calcite-type CoCO3, uniaxially strained by +3% along [0001] by PBE → net moment 0.00 μB per atom
LiCuSi (P-62m) by PBEsol → density of states within about 0.2 eV of the Fermi level 0.327 states/eV per atom, shear modulus (Hill average) 36.36 GPa, Young's modulus (Hill average) 95.65 GPa, elastic constant C11 148.2 GPa, elastic constant C12 87.04 GPa, elastic constant C13 47.71 GPa